DFT results

Task: estimate the GGA-PBEsol result for F diffusion along the Σ13 (510)[001] symmetric tilt grain boundary in bcc Mo (remark: the same calculation in r2SCAN missed its lab check).
Answer: energy of the substitutional F above the most stable state of F there 0.09 eV and energy of the interstitial F above the most stable state of F there 0.00 eV